1. vacant Ge site near the interface between a SiO2 layer and the underlying Si0.5Ge0.5(001) held at the in-plane lattice constant of Si, 6.4 Å into the Si0.5Ge0.5 from interface 1, at a site bonded to 2 Ge + 2 Si: HISS (remark: one site in one model; a nearby site is lower; a lower state of another sort isn't counted; the same calculation in HSE06 missed its lab check) transition level above valence band of Si0.5Ge0.5 (0/-1) 0.40 eV, transition level above valence band of Si0.5Ge0.5 (-1/-2) 0.79 eV